- Nb₇Ru₆B₈ in P6/m, No. 175: DFT-r2SCAN phonon energy below which half of the resistivity at 77 K lies 20 meV
- rock-salt InAs in Fm3̄m, No. 225: DFT-r2SCAN phonon energy below which half of the resistivity at 77 K lies 8.9 meV